Relaxed structures from a DFT study of the aqueous cleavage of the Y-O bond of YCl2(H2O)-OY(OH)2(H2O) (a cluster model of Y2O3) by HF; 3 further explicit waters

They can include metastable forms and fragments. Learned potentials proposed many of the starting structures.

An intermediate (2 Cl, 1 F, 13 H, 8 O and 2 Y atoms, singlet), relaxed in B3LYP-D4 in a continuum of water:
26
pbc="F F F"
O 0.218 -2.739 -1.803
Y 0.834 -1.051 -0.696
O 2.08 0.852 0.098
O 1.224 0.183 -2.787
O -1.085 0.131 -0.524
Y -1.541 1.736 0.974
O -0.673 0.165 2.489
Cl -2.616 3.341 -0.843
Cl -2.373 3.102 3.107
F 0.386 2.664 0.854
O -3.643 0.559 1.202
O 3.152 -1.747 -1.004
O 0.719 -1.678 1.423
H 0.127 -3.467 -2.425
H 1.497 1.607 0.386
H 1.014 1.131 -2.788
H 0.811 -0.172 -3.59
H 2.762 1.234 -0.474
H -0.1 -0.611 2.107
H 0.411 -2.557 1.681
H -0.247 0.459 3.307
H -4.446 0.976 1.552
H 3.817 -1.423 -0.375
H -1.713 0.017 -1.252
H -3.937 -0.013 0.475
H 3.323 -2.698 -1.095

An intermediate (2 Cl, 1 F, 13 H, 8 O and 2 Y atoms, singlet), relaxed in B3LYP-D4 in a continuum of water:
26
pbc="F F F"
O -0.736 -1.683 -2.843
Y 0.173 -0.321 -1.535
O -1.188 1.384 -1.326
O 1.684 1.252 -0.449
O -1.237 -1.103 0.382
Y -0.64 0.086 2.579
O -0.997 1.962 1.178
Cl -0.435 -2.377 3.556
Cl -3.342 0.052 2.697
F -0.352 1.15 4.353
O 1.465 0.026 1.837
O 1.576 -1.657 -0.146
O 1.662 0.252 -3.292
H -1.046 -2.254 -3.552
H -1.117 1.769 0.174
H 1.352 2.162 -0.441
H 1.683 0.942 0.513
H -1.735 2.534 1.434
H 1.414 0.117 -4.221
H 2.186 1.069 -3.265
H -2.111 1.306 -1.606
H 2.198 0.042 2.469
H 1.612 -1.149 0.731
H 1.275 -2.554 0.063
H -2.183 -0.94 0.217
H -1.16 -2.068 0.493

The products' complex (2 Cl, 1 F, 13 H, 8 O and 2 Y atoms, singlet), relaxed in B3LYP-D4 in a continuum of water:
26
pbc="F F F"
O 1.612 -3.055 -2.731
Y 0.912 -1.814 -1.126
O 2.231 -0.582 0.109
O 0.663 0.04 -2.573
O -1.123 -1.631 -0.349
Y -0.656 2.53 0.522
O 0.839 1.036 1.461
Cl -2.733 3.9 -0.372
Cl 0.743 4.634 1.275
F 0.299 2.288 -1.363
O -2.026 0.659 0.243
O -1.581 2.508 2.751
O 1.169 -3.732 0.315
H 1.32 -3.928 -3.023
H 3.124 -0.272 -0.094
H 0.502 0.929 -2.149
H 0.07 -0.019 -3.337
H 1.444 0.382 0.921
H 0.67 0.632 2.325
H 1.984 -4.255 0.25
H 1.005 -3.621 1.266
H -2.888 0.763 -0.187
H -2.323 1.905 2.918
H -1.787 -2.331 -0.282
H -1.68 -0.292 0.001
H -1.792 3.325 3.23
